monoclinic UCs₂Br₄F₂ (C2/m) by r²SCAN+U → magnetisation μ0M 0.076 T
Hf3Co2Ru (P4/mmm) by r²SCAN → magnetisation μ0M 0.24 T, spin polarization at EF 54 %
orthorhombic CrFr₂As₂ (Ibam) by r²SCAN+rVV10 → magnetisation μ0M 0.13 T, spin polarization at EF 100 %
orthorhombic PtNi₄Fe₃ (Pmma) by r²SCAN → magnetisation μ0M 1.50 T, spin polarization at EF -45 %
triclinic Fe₈Sr₁₂O₂₇ (P1̄) by r²SCAN+U → magnetisation μ0M 0.66 T, spin polarization at EF 100 %
Na3PdBr6 (R-3) by r²SCAN+rVV10 → magnetisation μ0M 0.042 T, spin polarization at EF 98 %
monoclinic IrRh₃Ni₄ (C2/m) by r²SCAN → magnetisation μ0M 0.82 T, spin polarization at EF -40 %
tetragonal Y₃Si₂ (P4/mbm) by r²SCAN → magnetisation μ0M 0.067 T, spin polarization at EF 16 %
tetragonal AuIr₂La₅ (I4/mcm) by r²SCAN → magnetisation μ0M 0.041 T, spin polarization at EF 13 %
FeNbN (P4/nmm) by r²SCAN → magnetisation μ0M 0.76 T, spin polarization at EF -47 %
tetragonal RuMg₂La₄Sr₂O₁₂ (I4/mmm) by r²SCAN → magnetisation μ0M 0.082 T, spin polarization at EF -94 %
orthorhombic RuFeSc (Imma) by r²SCAN → magnetisation μ0M 0.63 T, spin polarization at EF -5 %